DFT results

Within DFT (r2SCAN), the La-Co-In-Ga compound La2CoInGa (P4/mmm) is found to have a number of 5d electrons per lanthanum atom in filled states of 2.2, a centroid of the occupied La 5d PDOS (E_F = 0) of -2.19 eV, a number of 4f electrons per lanthanum atom in filled states of 0.2, a centroid of the occupied La 4f PDOS (E_F = 0) of -1.40 eV, a number of 3d electrons per cobalt atom in filled states of 8.0 and a centroid of the occupied Co 3d PDOS (E_F = 0) of -2.00 eV.
K2Na2P4O12·2H2O (P-1) was studied in DFT (r2SCAN), where its number of 3p electrons per potassium atom in filled states equals 6.0, its occupied K 3p band centre relative to the VBM equals -10.40 eV, its number of 1s electrons per hydrogen atom in filled states equals 0.4, its occupied H 1s band centre relative to the VBM equals -5.67 eV, its number of 3p electrons per phosphorus atom in filled states equals 1.2 and its occupied P 3p band centre relative to the VBM equals -5.15 eV.
Within DFT (r2SCAN), YInGa2 (P4/mmm) is found to have a number of 4s electrons per gallium atom in filled states of 1.2, a centroid of the occupied Ga 4s PDOS (E_F = 0) of -5.98 eV, a number of 4p electrons per gallium atom in filled states of 2.0 and a centroid of the occupied Ga 4p PDOS (E_F = 0) of -3.01 eV.
the Sr-Sn compound SrSn4 (Cmcm) was studied in DFT (r2SCAN), where its number of 5s electrons per tin atom in filled states equals 1.6, its centroid of the occupied Sn 5s PDOS (E_F = 0) equals -6.90 eV, its number of 5p electrons per tin atom in filled states equals 2.7 and its centroid of the occupied Sn 5p PDOS (E_F = 0) equals -2.75 eV.
Within r2SCAN+rVV10, KAuTe (Pmma) is found to have a number of 3p electrons per potassium atom in filled states of 6.0, an occupied K 3p band centre relative to the VBM of -14.43 eV, a number of 5d electrons per gold atom in filled states of 9.8, an occupied Au 5d band centre relative to the VBM of -4.10 eV, a number of 5s electrons per tellurium atom in filled states of 1.8 and an occupied Te 5s band centre relative to the VBM of -11.10 eV.
AmOCl (P4/nmm) was studied in DFT (r2SCAN), where its number of 6d electrons per americium atom in filled states equals 1.2, its centroid of the occupied Am 6d PDOS (E_F = 0) equals -4.37 eV, its number of 5f electrons per americium atom in filled states equals 6.2, its centroid of the occupied Am 5f PDOS (E_F = 0) equals -0.85 eV, its number of 2p electrons per oxygen atom in filled states equals 4.7 and its centroid of the occupied O 2p PDOS (E_F = 0) equals -3.71 eV.
AcSc(PO4)2 (P-3m1) was studied in DFT (r2SCAN), where its number of 3p electrons per phosphorus atom in filled states equals 1.0, its occupied P 3p band centre relative to the VBM equals -4.98 eV, its number of 2p electrons per oxygen atom in filled states equals 5.0 and its occupied O 2p band centre relative to the VBM equals -2.63 eV.
Within DFT (r2SCAN), the V-Ir-Ga compound V12IrGa3 (Pmmm) is found to have a number of 4p electrons per gallium atom in filled states of 2.7 and a centroid of the occupied Ga 4p PDOS (E_F = 0) of -2.92 eV.